Simulation summary

We ran DFT (PBEsol) on CaAg4ZnGa2 (R-3m) and found that its elastic constant C33 is 70.41 GPa, its elastic constant C44 is 15.00 GPa, its Poisson's ratio (Hill average) is 0.365, its longitudinal speed of sound in a polycrystal is 3.529 km/s, its transverse speed of sound in a polycrystal is 1.628 km/s and its elastic Debye temperature is 207.1 K.
We ran DFT (PBEsol) on PbSn4STe4 (I4/mmm, tetragonal) and found that its elastic constant C33 is 129.4 GPa, its elastic constant C44 is 13.71 GPa and its Poisson's ratio (Hill average) is 0.260.
We ran DFT (PBEsol) on ZrZnGa2 (P4/mmm, tetragonal) and found that its elastic constant C33 is 227.2 GPa, its elastic constant C44 is 74.74 GPa, its Poisson's ratio (Hill average) is 0.230, its longitudinal speed of sound in a polycrystal is 5.359 km/s, its transverse speed of sound in a polycrystal is 3.175 km/s and its elastic Debye temperature is 413.7 K.
We ran DFT (PBEsol) on Pt2NiCu3 (I41/amd, tetragonal) and found that its elastic constant C33 is 275.9 GPa, its elastic constant C44 is 93.40 GPa, its Poisson's ratio (Hill average) is 0.362, its longitudinal speed of sound in a polycrystal is 4.648 km/s, its transverse speed of sound in a polycrystal is 2.159 km/s and its elastic Debye temperature is 311.9 K.
When TaMo3C2N2 (P-6m2, hexagonal) is calculated with DFT (PBEsol), the elastic constant C33 is 859.0 GPa, the elastic constant C44 is 282.0 GPa, the Poisson's ratio (Hill average) is 0.205, the longitudinal speed of sound in a polycrystal is 8.292 km/s, the transverse speed of sound in a polycrystal is 5.051 km/s and the elastic Debye temperature is 765.2 K.
We ran DFT (PBEsol) on Sc2N (P63mc, hexagonal) and found that its elastic constant C33 is 193.1 GPa, its elastic constant C44 is 28.08 GPa, its Poisson's ratio (Hill average) is 0.276, its longitudinal speed of sound in a polycrystal is 6.969 km/s, its transverse speed of sound in a polycrystal is 3.877 km/s and its elastic Debye temperature is 513.9 K.
We ran r2SCAN meta-GGA on CoPt3Se6 (R-3, rhombohedral) and found that its elastic constant C33 is 65.68 GPa, its elastic constant C44 is 12.76 GPa, its Poisson's ratio (Hill average) is 0.349, its longitudinal speed of sound in a polycrystal is 3.273 km/s, its transverse speed of sound in a polycrystal is 1.575 km/s and its elastic Debye temperature is 193.2 K.
We ran DFT (PBEsol) on CaYPd4Al2 (P-6m2, hexagonal) and found that its elastic constant C33 is 101.2 GPa, its elastic constant C44 is 36.02 GPa, its Poisson's ratio (Hill average) is 0.310, its longitudinal speed of sound in a polycrystal is 4.477 km/s, its transverse speed of sound in a polycrystal is 2.351 km/s and its elastic Debye temperature is 295.5 K.